DFT (r2SCAN) run on diantimony triselenide, neutral Se vacancy defect (site 2 of 3) in a sheet, supercell of 30 atoms, under selenium-rich conditions (remark: doubtful: it includes the strain energy of another functional's geometry) finished: formation enthalpy = 1.44 eV